First-principles data

We ran HSE06 hybrid DFT on a Si vacancy near the interface of SiO2 on 4H-SiC(11-20) (6.8 Å into the 4H-SiC from interface 1, at a site bonded to 4 C, Fermi level at the VBM of 4H-SiC, against Si) (remark: one site in one model; not checked against measurements) and found that its E^f (q = -1) is 9.46 eV, its E^f (q = -2) is 11.97 eV, its E^f (q = -3) is 14.83 eV and its E^f (q = -4) is 18.16 eV.
When C2H5 on PF3-precovered Mo(110) (3.6 PF3/nm²) (1.12 nm² cell) is calculated with r2SCAN+rVV10//rev-vdW-DF2 (remark: the same calculation in rev-vdW-DF2 missed its lab check on clean surfaces), the formation energy ΔE_f with respect to gaseous CH4 and H2 is 0.24 eV and the change in adsorption energy relative to the clean surface (positive = weaker binding) is -0.13 eV.